Computed values

| Formula | Space group | Method | Remark | Energy relative to the composition-weighted average of Ba₂TiSnO₆ and Pb₂TiSnO₆ in their Fm-3m forms [meV atom⁻¹] |
|---|---|---|---|---|
| BaPbTiSnO₆ | F-43m | MACE-MPA-0 (machine-learned potential) | doubtful: the cell and its end members may not have kept one structure | -7.541 |